First-principles data

crystal	space group	case	method	remark	surface energy per unit area [J/m2]
NaBaAgSnSe₄(100) surface	I-4, tetragonal	film 14.8 angstroms in thickness	PET-MAD-S 1.6 (machine-learned potential)	-	0.3
Sr₆GeN₂(010) surface	C2/m, monoclinic	film 7.9 angstroms in thickness	r2SCAN meta-GGA	-	0.5
Rh₃Cu₇(100) surface	C2/m, monoclinic	film 12.9 angstroms in thickness	SG4	doubtful: it includes the strain energy of another functional's geometry	2.4
TiTaAlN(11-20) surface	P-6m2, hexagonal	film 6.0 angstroms in thickness	MACE-MPA-0 (machine-learned potential)	-	2.0
NbInS₂(11-20) surface	P-6m2, hexagonal	film 9.8 angstroms in thickness	HSE12s	doubtful: it includes the strain energy of another functional's geometry	1.1
ordered Cd₀.₂Zn₀.₈S(010) surface	Imm2, orthorhombic	film 9.6 angstroms in thickness	r2SCAN meta-GGA	-	0.5
SrMgSn	Pnma	(010) surface, 9.7 Å film	PET-OMAD-S (machine-learned potential)	-	0.8
RhBi2	P21/c	(010) surface, 3.4 Å film	DFT (PBEsol)	-	0.9
PtNi₂(100) surface	C2/m, monoclinic	film 7.7 angstroms in thickness	DFT (PBEsol)	-	2.5
beta-uranium sesquinitride(0001) surface	-	film 11.3 angstroms in thickness	PBEsol+SOC	-	1.3
PtAuBi₂(11-20) surface	R-3m, rhombohedral	film 8.0 angstroms in thickness	r2SCAN meta-GGA	-	0.7
Ti₃TaSn₂(10-10) surface	P-3m1, trigonal	film 16.1 angstroms in thickness	SevenNet-l3i5 (machine-learned potential)	-	1.3
La₄RhIn(001) surface	C2/c, monoclinic	film 11.2 angstroms in thickness	HISS	doubtful: it includes the strain energy of another functional's geometry	0.8
Fe₇Co₂(0001) surface	P-3m1, trigonal	film 7.3 angstroms in thickness	r2SCAN+rVV10	-	3.4
PdZn₃(100) surface	I4/mmm, tetragonal	film 3.7 angstroms in thickness	DFT-LDA	doubtful: it includes the strain energy of another functional's geometry	1.6
La₆CO₅(010) surface	C2/m, monoclinic	film 5.5 angstroms in thickness	HSE06 hybrid DFT	doubtful: it includes the strain energy of another functional's geometry	1.2
TbHO2	P21/m	(010) surface, 3.6 Å film	GAM	doubtful: it includes the strain energy of another functional's geometry	0.6
In₂Al₂AsSb₃(010) surface	P1, triclinic	film 6.6 angstroms in thickness	PET-OMAD-S+D3(BJ) (machine-learned potential)	-	0.8
LiScPdGe(110) surface	F-43m, cubic	film 4.4 angstroms in thickness	PET-OMat-S (machine-learned potential)	-	1.1
CrRh(110) surface	P4/mmm, tetragonal	film 5.5 angstroms in thickness	DFT (PBEsol)	doubtful: the reference from which the result counts may be unsound	2.9
InGa4P5	I-4m2	(100) surface, 3.9 Å film	PET-OMat-S (machine-learned potential)	-	0.5
FeIr2Ni8	C2/m	(110) surface, 10.3 Å film	r2SCAN meta-GGA	doubtful	2.8
Fr₂HgF₂Cl₂(001) surface	I4/mmm, tetragonal	film 8.0 angstroms in thickness	optPBE-vdW	doubtful: it includes the strain energy of another functional's geometry	0.1
Zr₃Ir₂RhGa₃(10-10) surface	P-62m, hexagonal	film 12.4 angstroms in thickness	r2SCAN meta-GGA	-	2.2
Cd3ZnS3Te	Cm	(010) surface, 8.3 Å film	HISS	doubtful: it includes the strain energy of another functional's geometry	0.3
BaRhCu2	R-3m	(11-20) surface, 4.3 Å film	rev-vdW-DF2	doubtful: it includes the strain energy of another functional's geometry	1.1
Pb₅SSe₃Te(010) surface	Cm, monoclinic	film 4.3 angstroms in thickness	r2SCAN meta-GGA	-	0.2
Ca₂AgGaN(010) surface	P2₁/m, monoclinic	film 7.2 angstroms in thickness	r2SCAN+SOC	doubtful: it includes the strain energy of another functional's geometry	1.0
AgSnCrSe₃(010) surface	Cmcm, orthorhombic	film 14.4 angstroms in thickness	r2SCAN meta-GGA	-	0.2
fluorite-type PtIn₂(311) surface	-	film 3.8 angstroms in thickness	HSE06 hybrid DFT	doubtful: it includes the strain energy of another functional's geometry	1.1
WRhPt(100) surface	I4mm, tetragonal	film 6.9 angstroms in thickness	SevenNet-l3i5 (machine-learned potential)	-	2.4
MgV₂O₆ (magnesium metavanadate)	C2/c, monoclinic	(001) slab, film 10.8 angstroms in thickness	HSE06 hybrid DFT	-	0.8